Calculated properties

C2H2 adsorbed on Ni/Si-terminated NiSi(111) by rev-vdW-DF2 -> shortest bond from adsorbate C to surface Si 1.87 Å, shortest bond from adsorbate C to surface Ni 2.14 Å, C-H bond length within the adsorbate 1.10 Å, C-C bond length within the adsorbate 1.40 Å
CHCHCHCHC adsorbed on Si-terminated hexagonal MoSi2(10-11) by rev-vdW-DF2 -> shortest bond from adsorbate C to surface Si 1.88 Å, shortest bond from adsorbate C to surface Mo 2.28 Å, longest C-C bond length within the adsorbate 1.48 Å, longest C-H bond length within the adsorbate 1.10 Å
CH3/C54-TiSi2(001), clean surface, molecularly adsorbed at 0.64 per nm² by optB88-vdW (remark: the thin slab distorts; the surface is metastable, as it has a lower form) -> shortest bond from adsorbate C to surface Si 1.95 Å